* BeMnO₂ (I-42d): RS-DDH (remark: not the ground state) largest on-site spin moment 4.514 Bohr magnetons
* AlCuO₅Sc₂ (P3m1): r²SCAN+rVV10 electron effective mass m* 0.65 m0
* PtCu2Al3 (P4/mmm): r²SCAN mean atomic volume 13.5 Å^3/atom
* Ga2TeSe4 (I4/m), +1% uniaxial strain along [001]: GGA-PBEsol mean atomic volume 25.3 Å^3/atom
* Fe₃MnNiPt (Pmm2), at 2.5 GPa: GGA-PBEsol (remark: doubtful) magnetic moment 0.94 μ_B/atom
* SnPb2Si13 (P-42m), +2.4% biaxial strain in the (001) plane, other dimensions held: SG4 strain energy 13.76 meV atom⁻¹, avg. in-plane stress (+ = tension) 3.880 GPa
* CaF₆Os (R-3m): DFT-LDA magnetic moment 0.25 μ_B/atom
* Al₂CoCu (Imm2): optB88-vdW electronic density of states near the Fermi level (within about 0.2 eV) 0.444 states/eV per atom, mean Fermi velocity ⟨vF⟩ 4.413 10⁵ m/s